DFT results

[r²SCAN] amorphous In-Ga oxide (In:Ga = 2:1), O atom (bonded to 3 In; 2.26 Å from the defect) at an O vacancy (charge +2; the missing O was bonded to 3 In and 1 Ga; nearest metals Ga at 2.1 Å, In at 2.2 Å, In at 2.6 Å, In at 2.6 Å and Ga at 3.3 Å) (remark: not checked against measurements; a learned potential made the glass; without the cell's charged background, about 0.2 eV higher per unit of positive charge; with the core hole its sign may differ): O 1s binding energy shift in the initial-state approximation, relative to the O mean in the pristine film = -0.02 eV, O 1s binding energy shift in the initial-state approximation, relative to the same atom without the defect = 0.55 eV
[r2SCAN+rVV10] wurtzite GaN co-doped with Zn (33.3% of cation sites) and Nb (16.7% of cation sites), fully relaxed, single Ga₂₄Zn₁₆Nb₈N₄₈ SQS (remark: not checked against measurements): stiffened longitudinal acoustic velocity along c = 6.69 km s⁻¹
[ωB97X-D3(BJ)] gaseous XeF4⁻, doublet, anion of: xenon tetrafluoride: zero point energy (ZPE) = 0.139 eV, ω_min (harmonic) = 22 cm^-1, ω_max (harmonic) = 535 cm^-1
[ωB97X-D3(BJ)] gaseous VCl2, name: vanadium dichloride: Hirshfeld charge of the vanadium atom = 0.46 e, per-atom Cl Hirshfeld charge = -0.23 e, Hirshfeld spin on V = 2.98, Hirshfeld spin on each Cl = 0.01
[HSE06 (partly with r2SCAN force constants) + T-matrix and Boltzmann transport] wurtzite zinc oxide (space group P6₃mc, No. 186), Nb on the Zn site, q = +3, defect density 1×10²⁰ cm⁻³, without phonon-carrier scattering, orientational average (remark: the same calculation in r2SCAN missed its lab check on dopants that give free carriers; the defect's scattering is probably a little low; the change in the bonds probably reaches beyond the atoms calculated): κph at 300 K for a 20 nm phonon-boundary scattering length = 7.58 W/(m·K), κph at 300 K for a 100 nm phonon-boundary scattering length = 12.3 W/(m·K), κph at 300 K for a 1000 nm phonon-boundary scattering length = 19.1 W/(m·K)
[r2SCAN with half a core hole] In-Ga-Zn oxide (amorphous, 1:1:4 metal atomic ratio), hydroxyl's O at interstitial H (charge +1) (remark: such values missed their lab check; a learned potential made the glass; some sites include a lasting rearrangement of the glass): mean O K-edge absorption onset over the 3 sites bonded to 3 Zn (cross-section threshold 0.25 Mb, 1 eV broadening, calibrated to the measured ZnO peak) = 533.74 eV, mean O K-edge centroid energy for 15 sites (528–548 eV window, 1 eV broadening, calibrated against the experimental ZnO peak) = 540.16 eV, O K-edge absorption centroid (528–548 eV, 1 eV broadening, calibrated to the measured ZnO peak, minimum over 15 sites) = 539.82 eV, O K-edge NEXAFS centroid position over 528–548 eV, highest among 15 sites, after broadening by 1 eV and aligning to the peak measured for ZnO = 540.59 eV, dispersion (1 s.d.) of oxygen K-edge X-ray absorption centroids across 15 sites = 0.22 eV, E_centroid (O K-edge XAS, 528–548 eV, 1 eV broadening, calibrated to expt. ZnO peak, avg. of the 3 sites bonded to 1 Ga + 2 Zn) = 540.39 eV
[r²SCAN] Σ11 (110)/(-7 -7 12)[1-10] asymmetric tilt grain boundary in bcc W (remark: this method missed its lab check): excess energy of the grain boundary per unit area = 2.793 J m-2, area-normalized excess volume = 0.30 Å
[PBEsol] (Er + F)-doped rutile TiO₂ (8-f.u. cell, 1 Ti replaced with Er, 1 O replaced with F), space group Cm, lowest-energy configuration sampled, fully relaxed at zero pressure, a ≤ b in the parent rutile frame (remark: the same calculation in r2SCAN+rVV10 missed its lab check; undoped rutile TiO2 comes out much too soft): soft phonon frequency for polarization along a = 172 cm^-1, soft-mode frequency (E ∥ b) = 172 cm^-1, soft-mode frequency (E ∥ c) = 124 cm^-1, a-axis soft-mode contribution normalized to the a-axis ionic dielectric constant = 0.59, relative contribution of the soft mode to the lattice dielectric constant along b = 0.59, relative contribution of the soft mode to the lattice dielectric constant along c = 0.18
[scalar-relativistic r2SCAN] isolated system of two neutral chlorine atoms, lowest-energy electronic state found: ΔE from the lowest to the next-lowest electronic configuration found at R = 0.15 Å = 0.23 eV, ΔE from the lowest to the next-lowest electronic configuration found at R = 0.2 Å = 0.17 eV, ΔE from the lowest to the next-lowest electronic configuration found at R = 0.25 Å = 0.12 eV, ΔE from the lowest to the next-lowest electronic configuration found at R = 0.3 Å = 0.32 eV, ΔE from the lowest to the next-lowest electronic configuration found at R = 0.7 Å = 0.79 eV, ΔE from the lowest to the next-lowest electronic configuration found at R = 0.8 Å = 0.71 eV
[CCSD(T)//ωB97X-D3(BJ)] the gas-phase ion-pair formation e⁻ + Se(SiMe3)Cl → Se(SiMe3)⁺ + Cl⁻ + e⁻ (remark: not checked against measurements): thermochemical reaction threshold ΔE(0 K) = 7.54 eV
[rev-vdW-DF2//r2SCAN+rVV10] α-cristobalite SiO2(101) with 4.9 F per nm², etch step (*O)2SiF2 + CF2(g) → (*O)SiF2-CF2-*O (CF2 inserting into the Si-O back bond; once the site has reacted with 1 HF), 1.63 nm² cell (remark: not checked against measurements): reactant adsorption energy (negative if bound) = -0.19 eV, product energy relative to the separated reactants = -0.80 eV, reaction energy ΔE at the best site identified (product minus isolated reactants) = -0.86 eV
[r2SCAN-D4//ωB97X-D3(BJ)] bimolecular gas-phase exchange GeCl₄ + Zn(C₂H₅)₂ → GeCl₃CH₂CH₃ + Zn(C₂H₅)Cl (remark: not checked against measurements): ΔrH(298 K) = -123.7 kJ mol⁻¹
[rev-vdW-DF2//r2SCAN+rVV10] (001)-oriented CuCl₂ surface, reaction Cu* + 2 Cl* + 2 HI(g) → Cu vacancy + CuI2(g) + 2 HCl(g) at a top Cu atom (originally bonded to 4 Cl), 1.67 nm² surface cell (remark: r2SCAN+rVV10 missed its lab check on which materials etch; a lower magnetic state may exist; its electronic state is in doubt): energy of the overall reaction per atom removed = 1.94 eV
[PBEsol] anatase TiO2 with 4 Te for Ti in 8 formula units, one quasi-random cell, stress-free, space group P1, the ideal anatase cell's axes a ≤ b, single domain at 0 K and fixed strain (remark: the same calculation in r2SCAN+rVV10 missed its lab check; the anatase cell is partly reconstructed; functionals give different forms of the anatase cell; the cell is polar, so this may be a frozen ferroelectric's response): isotropic average of the static dielectric tensor = 31.6, zero-frequency relative permittivity along a = 27.6, b-axis static k value = 29.4, static dielectric constant along c = 37.7
[LAK on r2SCAN geometries] reduced-density amorphous InGaZnO₄ (ρ = 5.53 g cm⁻³), In atom (with a share of the trapped electrons; neighbours O at 2.10, 2.20, 2.20 and 2.41 Å; nearest metal Zn at 2.58 Å; 4.55 Å from the defect) at interstitial H (charge -1; as a hydroxyl; nearest metals Zn at 2.4 Å, Zn at 2.5 Å, Zn at 2.7 Å, In at 3.2 Å and Ga at 3.3 Å) (remark: such values missed their lab check, which had only other elements; a learned potential made the glass; it may ionize in a larger cell; metals trap two of the electrons, and in HSE06 such forms are almost never as stable as charge +1; includes a lasting rearrangement of the glass): C_Q (e²qQ/h) of ¹¹⁵In = -268 MHz, quadrupole asymmetry parameter η = 0.77
[r²SCAN] tetragonal barium titanate (space group P4mm, No. 99), Si on the Ti site (remark: the perfect host is probably unstable at 0 K): d_min(Si–O), q = +2 = 1.65 Å, silicon displacement from the lattice site in the +2 charge state = 0.47 Å, d_min(Si–O), q = +1 = 1.70 Å, silicon displacement from the lattice site in the +1 charge state = 0.27 Å, d_min(Si–O), q = 0 = 1.67 Å, silicon displacement from the lattice site in the 0 charge state = 0.41 Å